## fluorite CaF2, substitutional lithium on the calcium site
HSE06 results
minimum Li–F interatomic distance in charge state +1: 2.02 Å
off-center distance of the Li dopant, charge state +1: 0.69 Å